compound, symmetry, functional, remark, second-harmonic coefficient (d33) [pm/V], second-harmonic coefficient (d22) [pm/V], second-harmonic coefficient (d31) [pm/V]
ZrWMoO8, P3m1, r2SCAN, signs depend on the cell's orientation, 0.65, -0.29, 0.01